formula & space group & method & result \\
\hline
LiCa$_{3}$FeO$_{6}$ & R-3c & DFT-r2SCAN & largest atomic moment 2.38 μB; magnetisation 0.00 T; lead of parallel spins over the best other order -10 meV per magnetic atom \\
ScZr$_{2}$C$_{3}$ & C2/m & DFT-PBEsol & computed band gap 0.00 eV \\
K$_{4}$Cu$_{2}$Te$_{2}$S(101) surface & I-42m & DFT-r2SCAN & surface energy 0.13 J/m2 \\
Y$_{3}$Ge$_{2}$(10-11) surface & R-3 & DFT-PBEsol & surface energy 1.16 J/m2 \\